{"compound": "Li4Mn5Sb3O16", "space_group": "Cm", "method": "DFT (r2SCAN)", "calculated gap between occupied and unoccupied bands at the sampled k-points (may overestimate the band gap, reported as 0 below 0.1 eV) [eV]": 0.00}
{"compound": "TaNb5C2N4", "space_group": "C2/m", "system": "biaxially strained by +1.6% in the (010) plane", "method": "PET-OMAD-S (machine-learned potential)", "E(ε) − E(0) [meV per atom]": 8.448, "half-trace of the in-plane stress tensor (compression negative) [GPa]": 7.603}
{"compound": "TiTa2NbRu4", "space_group": "Cmmm", "system": "under 4 GPa pressure", "method": "DFT-PBE", "longest Ru–neighbour distance in the first coordination sphere [Å]": 3.288, "(V − V0)/V0 [%]": -1.602}
{"compound": "GeC (germanium carbide)", "space_group": "P6_3/mmc", "method": "DFT (LDA)", "frequency of the lowest Γ-point optical mode (negative values denote imaginary frequencies) [cm^-1]": 27.02}